Q: What does MACE-MPA-0 (machine-learned potential) give for Al10Ir3NiCo4Pt2 in Cm?
A: The formation energy is -0.8 eV atom⁻¹.

Task: estimate the MACE-MPA-0 (machine-learned potential) result for CoCu3Sn6 in P3m1.
Answer: formation energy 0.0 eV atom⁻¹

Q: What does optB88-vdW give for HfBiTe (hafnium bismuth telluride) in R-3m (remark: doubtful: it includes the strain energy of another functional's geometry)?
A: The formation energy is -0.4 eV atom⁻¹.

Task: estimate the PET-OMAD-S+D3(BJ) (machine-learned potential) result for TiPdSi (titanium palladium silicide) in Pnma.
Answer: formation energy -1.0 eV atom⁻¹

Q: What does DFT-PBEsol give for the Hf-Fe-Zn compound Hf5Fe4Zn in P4/mmm?
A: The formation energy is -0.3 eV atom⁻¹.

Q: What does vdW-DF2 give for ordered Sr0.5Ca0.5Te2 in P4/nbm?
A: The formation energy is -1.1 eV atom⁻¹.

Task: estimate the DFT-r2SCAN result for Ti10TaNb in C2/m.
Answer: formation energy 0.1 eV atom⁻¹

Q: What does DFT-PBEsol give for ZrRhAs (zirconium rhodium arsenide) in F-43m?
A: The formation energy is -1.0 eV atom⁻¹.

Q: What does DFT-PBEsol give for MoWPt4Si6 in Pm?
A: The formation energy is -0.6 eV atom⁻¹.

Q: What does rMS-RPBEl give for BaLaTe2 (barium lanthanum telluride) in R-3m (remark: doubtful: it includes the strain energy of another functional's geometry)?
A: The formation energy is -1.7 eV atom⁻¹.

Q: What does DFT-HSE06 give for YSeF in P63/mmc?
A: The formation energy is -3.1 eV atom⁻¹.

Task: estimate the DFT-r2SCAN result for the Ti-Cd-Cu compound Ti8Cd3Cu in C2/m.
Answer: formation energy -0.1 eV atom⁻¹

Task: estimate the r2SCAN+SOC result for the Au-Li-Pd compound Au4Li2Pd in Immm (remark: doubtful: it includes the strain energy of another functional's geometry).
Answer: formation energy -0.4 eV atom⁻¹

Task: estimate the SevenNet-0 (machine-learned potential) result for CuHg2GaS4 (copper mercury gallium sulfide) in I-4.
Answer: formation energy -0.4 eV atom⁻¹

Q: What does DFT-PBEsol give for Cu2Bi2Sr2S4TeSe in Amm2?
A: The formation energy is -0.8 eV atom⁻¹.

Task: estimate the DFT-r2SCAN result for Ti4SnN2O in P-6m2.
Answer: formation energy -1.7 eV atom⁻¹

Task: estimate the vdW-DF2 result for BaSrAu2Sn2 in Imm2 (remark: doubtful: it includes the strain energy of another functional's geometry).
Answer: formation energy -0.6 eV atom⁻¹

Q: What does DFT-HSE06 give for the Mg-Zr-Pd-Pt compound Mg4Zr4Pd7Pt in Cm?
A: The formation energy is -0.8 eV atom⁻¹.

Q: What does DFT-r2SCAN give for the Sr-Zn compound SrZn in Pnma?
A: The formation energy is -0.2 eV atom⁻¹.

Q: What does DFT (LDA) give for AgIn4 in I4/m (remark: doubtful: it includes the strain energy of another functional's geometry)?
A: The formation energy is 0.0 eV atom⁻¹.

Q: What does DFT-r2SCAN give for Pd2AuAgSn4 in P-3m1?
A: The formation energy is -0.3 eV atom⁻¹.

Q: What does DFT-PBEsol give for PbGe2F6 in C2/m?
A: The formation energy is -2.2 eV atom⁻¹.

Task: estimate the WC result for Cs3RbNa2As2 (cesium rubidium sodium arsenide) in P3m1 (remark: doubtful: it includes the strain energy of another functional's geometry).
Answer: formation energy -0.3 eV atom⁻¹

Q: What does MACE-MPA-0 (machine-learned potential) give for Cr3OsS4 (chromium osmium sulfide) in P-1?
A: The formation energy is -0.3 eV atom⁻¹.

Q: What does r2SCAN+D3(BJ)-ATM give for the Ti-Pd-Sn compound Ti2Pd2Sn in R-3m?
A: The formation energy is -0.6 eV atom⁻¹.

Task: estimate the r2SCAN+SOC result for the Au-Cu compound Au13Cu2 in P-1 (remark: doubtful: it includes the strain energy of another functional's geometry).
Answer: formation energy 0.0 eV atom⁻¹

Task: estimate the DFT-PBEsol result for Sn2Ge5C in Pm.
Answer: formation energy 0.3 eV atom⁻¹

Task: estimate the PET-OMAD-S (machine-learned potential) result for SnZn2GeP4 in I-4.
Answer: formation energy -0.2 eV atom⁻¹

Q: What does DFT-r2SCAN give for a free-standing 2D crystal of ordered Sn0.5Ge0.5Se in P21/m (1 ML) (remark: doubtful: it includes the strain energy of another functional's geometry)?
A: The formation energy is -0.3 eV atom⁻¹.

Task: estimate the TM result for the Pt-Cu compound PtCu in I41/amd (remark: doubtful: it includes the strain energy of another functional's geometry).
Answer: formation energy -0.1 eV atom⁻¹

Q: What does DFT-r2SCAN give for La5FeAg2 in Pbam (remark: doubtful: it includes the strain energy of another functional's geometry)?
A: The formation energy is 0.0 eV atom⁻¹.

Task: estimate the HSE06+D3(BJ) result for Sn2NbTeS3Se2 in Cm (remark: doubtful: it includes the strain energy of another functional's geometry).
Answer: formation energy -0.6 eV atom⁻¹